Simulation summary

## hexagonal Nb₃Al₃C₅ in #194, under 5 GPa
DFT (PBEsol) results
unit cell dimension a: 3.226 angstrom
lattice parameter c: 26.43 angstrom
ρ_calc: 5.854 g/cm^3
mean nearest-neighbor separation: 2.071 angstrom
⟨d_NN⟩ (Nb site, 6-fold coordination): 2.274 angstrom

## cubic Sr₂PbZrO₆ in #225
DFT (PBEsol) results
calculated VBM–CBM gap: 2.7 eV